Within HSE, tetragonal (P42/nmc) ZrO2 co-doped with 3.12 at.% Y and 3.12 at.% Nb (cation basis) (zero external stress, random alloy modelled by one Zr30YNbO64 SQS) (remark: not checked against measurements) is found to have a shortest pseudocubic lattice parameter of 5.079 Å, an intermediate-length cell edge in the pseudocubic setting of 5.083 Å and a largest pseudocubic lattice parameter of 5.208 Å.